Calculated properties

Pt2Al3(10-10) surface in P-3m1, terminated by Al over PtAl and, on the other side, terminated by PtAl over PtAl by r²SCAN → mean surface energy γ 1.62 J/m^2, average isotropic surface stress (positive = tensile) 0.7 N/m
Ga3AlP4 in P-43m, Ho-on-Ga substitution (Ho(Ga)), in the growth environment that most promotes this defect by r2SCAN with HSE06 band edges → midgap formation energy 2.37 eV
InSbSe in Pm, P-on-Se substitution (P(Se)), site at 0.6 0 0.86, multiplicity 1, Wyckoff letter a by r2SCAN+rVV10 with HSE06 band edges → (0/1-) acceptor level above the valence band 0.12 eV, (0/1-) acceptor level below the conduction band 1.24 eV
CoSn3(1 1 0) surface in Cmce, terminated by Sn over Sn and Co by r²SCAN → WF 4.32 eV